Calculations on K occupying an interstitial site at a (111) extrinsic fault in Ge (germanium) (Fd-3m) (charge state +1) with r2SCAN (VASP) yield a Bader charge of K (on the lowest site in or beside the fault) of 0.6 e, a shortest K-Ge distance (on the lowest site in or beside the fault) of 2.809 Å, a Bader charge of K (far from the fault) of 0.6 e and a shortest K-Ge distance (far from the fault) of 2.695 Å.

Calculations on an extra K atom in amorphous MgSiO3 (charge +1, mean over cells) with r²SCAN (remark: a learned potential made the glass) yield a Bader charge of K (at the start of migration) of 0.86 e, a net spin moment (at the start of migration) of 0 μB, a distance from K to its nearest atom (at the start of migration) of 2.54 Å and a strain energy of the glass (at the start of migration) of 0.32 eV.

Calculations on an extra K atom in amorphous phosphosilicate with eight Si per P (charge state +1, averaged over the lowest-energy site in each cell) with r²SCAN (remark: the glass is a bond-switching model) yield a Bader charge of K of 0.91 e and a net spin moment of 0 μB.

With r2SCAN+rVV10, we obtain for one K adatom on a free-standing one-layer h-BN sheet with a single B vacancy whose 3 rim atoms are O in place of the host atoms (in its adsorbed configuration) a Bader charge of K of 0.26 e, a Hirshfeld moment of K of 0.66 μB, a net spin moment of 1 μB and a shortest K-O distance of 2.82 Å.

With r²SCAN, we obtain for an K atom inserted into amorphous Nb2O5 (q = +1 e, averaged over the simulation cells) (remark: a learned potential made the glass) a Bader charge of K (at the start of migration) of 0.88 e, a net spin moment (at the start of migration) of 0 μB, a distance from K to its nearest atom (at the start of migration) of 2.62 Å and a strain energy of the glass (at the start of migration) of 0.34 eV.

Calculations on an K atom inserted into amorphous Na2Si2O5 (charge state +1, averaged over the lowest-energy site in each cell) with r²SCAN (remark: a learned potential made the glass) yield a Bader charge of K of 0.87 e and a net spin moment of 0 μB.

Calculations on an K atom inserted into amorphous ZrSiO4 (q = +1 e, averaged over the simulation cells) with r²SCAN (remark: a learned potential made the glass) yield a Bader charge of K (at the transition state of migration) of 0.81 e, a net spin moment (at the transition state of migration) of 0 μB, a distance from K to its nearest atom (at the transition state of migration) of 2.36 Å and a strain energy of the glass (at the transition state of migration) of 1.46 eV.

With r2SCAN+rVV10, we obtain for one K atom on free-standing monolayer 1T-HfSe2 with one Se vacancy in the upper face (where it lands from below) a Bader charge of K of 0.89 e, a Hirshfeld moment of K of 0.00 μB, a net spin moment of 1 μB and a shortest K-Se distance of 3.19 Å.

With r2SCAN+rVV10, we obtain for one K atom on a free-standing 1H-WSe2 sheet with a WSe3 vacancy complex cut from the top side, three Se neighbours of the missing W being absent (adatom arriving from the upper side, at its relaxed position) a Bader charge of K of 0.87 e, a Hirshfeld moment of K of 0.01 μB, a net spin moment of 1 μB, a shortest K-Se distance of 3.36 Å and a shortest K-W distance of 3.70 Å.

With r²SCAN, we obtain for an K atom inserted into amorphous MgAl2O4 (q = +1 e, averaged over the simulation cells) (remark: a learned potential made the glass) a Bader charge of K (at the start of migration) of 0.82 e, a net spin moment (at the start of migration) of 0 μB, a distance from K to its nearest atom (at the start of migration) of 2.59 Å and a strain energy of the glass (at the start of migration) of 1.31 eV.

With r²SCAN, we obtain for an K atom inserted into amorphous ZrO2 (q = +1 e, averaged over the simulation cells) (remark: a learned potential made the glass) a Bader charge of K (at the transition state of migration) of 0.79 e, a net spin moment (at the transition state of migration) of 0 μB, a distance from K to its nearest atom (at the transition state of migration) of 2.38 Å and a strain energy of the glass (at the transition state of migration) of 3.71 eV.

With r²SCAN, we obtain for an K atom inserted into amorphous GeO2 (q = +1 e, averaged over the simulation cells) (remark: a learned potential made the glass) a Bader charge of K (at the start of migration) of 0.93 e, a net spin moment (at the start of migration) of 0 μB, a distance from K to its nearest atom (at the start of migration) of 2.88 Å and a strain energy of the glass (at the start of migration) of 0.24 eV.

Calculations on an extra K atom in organosilicate glass (SiCOH) with CH2 as a quarter of its bridges (q = +1 e, averaged over the simulation cells) with r²SCAN (remark: the glass is a bond-switching model) yield a Bader charge of K (at the start of migration) of 0.90 e, a net spin moment (at the start of migration) of 0 μB, a distance from K to its nearest atom (at the start of migration) of 2.63 Å and a strain energy of the glass (at the start of migration) of 0.28 eV.

With r2SCAN+rVV10, we obtain for K adatom on free-standing graphene with a H-passivated six-atom pore (one ring missing), one H on each of the 6 rim atoms (in its adsorbed configuration) a Bader charge of K of 0.90 e, a Hirshfeld moment of K of 0.00 μB, a net spin moment of 0 μB and a shortest K-C distance of 2.92 Å.

With r²SCAN, we obtain for an K atom inserted into amorphous WN (relaxation started from the biggest holes in the network, averaged over sites) (remark: a learned potential made the glass) a Bader charge of K (at rest) of 0.72 e, a Bader volume of K (at rest) of 14.3 Å³, a magnetic moment of K (at rest) of 0.0 μB and a distance from K to its nearest atom (at rest) of 2.48 Å.

Calculations on an K atom inserted into amorphous Zr2Al2O7 (charge state +1, averaged over the lowest-energy site in each cell) with r²SCAN (remark: a learned potential made the glass) yield a Bader charge of K of 0.80 e and a net spin moment of 0 μB.

Calculations on an extra K atom in amorphous Si4O5N2 (charge +1, mean over cells' lowest sites) with r²SCAN (remark: a learned potential made the glass) yield a Bader charge of K of 0.90 e and a net spin moment of 0 μB.

Calculations on lone potassium adatom on suspended monolayer 1H-WS2 with a tungsten monovacancy (in its adsorbed configuration) with r2SCAN+rVV10 yield a Bader charge of K of 0.89 e, a Hirshfeld moment of K of 0.00 μB, a net spin moment of 1 μB and a shortest K-S distance of 3.05 Å.

Calculations on the K–C complex (K(i)–C(Si)) in alpha-quartz silicon(IV) oxide (P3221) (charge +1, atom: K with 8 O at 2.39 to 3.21 Å, 1 C at 2.95 Å and 3 Si at 3.02 to 3.05 Å, part of the defect) with r²SCAN yield a Bader charge of K (ground state) of 0.84 e.

With r2SCAN+rVV10, we obtain for one K atom on free-standing monolayer 1T-TiS2 with two S vacancies, one in each face and as close as they can be (where it lands) a Bader charge of K of 0.90 e, a shortest K-S distance of 3.30 Å and a shortest K-Ti distance of 3.76 Å.

With r²SCAN, we obtain for an added potassium atom in borosilicate glass with B:Si = 4:15 (q = +1 e, averaged over the simulation cells) (remark: the glass is a bond-switching model) a Bader charge of K (at the transition state of migration) of 0.93 e, a net spin moment (at the transition state of migration) of 0 μB, a distance from K to its nearest atom (at the transition state of migration) of 2.70 Å and a strain energy of the glass (at the transition state of migration) of 0.44 eV.

With r²SCAN, we obtain for an extra K atom in H-free amorphous silicon oxycarbide with 9% C (q = +1 e, averaged over the simulation cells) (remark: the glass is a bond-switching model) a Bader charge of K (at the transition state of migration) of 0.94 e, a net spin moment (at the transition state of migration) of 0 μB, a distance from K to its nearest atom (at the transition state of migration) of 2.85 Å and a strain energy of the glass (at the transition state of migration) of 0.21 eV.

With rev-vdW-DF2, we obtain for 1H-TaS2 monolayer, free-standing, with one top-side S point vacancy and one K atom (adatom arriving from the upper side, at its relaxed position) a Bader charge of K of 0.88 e, a Hirshfeld moment of K of 0.00 μB, a net spin moment of 0 μB and a shortest K-Ta distance of 3.93 Å.

Calculations on one K atom on free-standing monolayer 1H-MoTe2 with one Te vacancy in the upper face (where it lands from below) with r2SCAN+rVV10 yield a Bader charge of K of 0.87 e, a Hirshfeld moment of K of 0.00 μB, a net spin moment of 1 μB and a shortest K-Te distance of 3.41 Å.